DFT results

* stibnite antimony(III) sulfide: BLYP (remark: it relaxed far from the starting structure; the highest polar mode's) TO phonon at Γ 327 cm⁻¹
* griceite (lithium fluoride): RPBE TO phonon at Γ 228 cm⁻¹; vs measured: zone-centre TO phonon = 307 cm⁻¹ (cubic)
* cubic mercuric telluride (F-43m, #216): PET-OMAD, harmonic, on a structure that the potential relaxed and DFT didn't TO phonon at Γ 109 cm⁻¹; vs measured: zone-centre TO phonon = 116 cm⁻¹ (zincblende, 300 K)
* α-KLuW: HSE06+D3 (remark: the highest polar mode's) TO phonon at Γ 961 cm⁻¹